Computed values

Crystal, Space group, Theory, D_calc [g/cm3], E_hull (compound itself excluded from the hull) [meV per atom], E_coh per atom [eV/atom], Electronic DOS g(EF) [per eV per atom]
rhombohedral LiMo2O4 (lithium molybdenum oxide), "R3m, #160", DFT-r2SCAN, 5.89, 38, 5.53, 0.06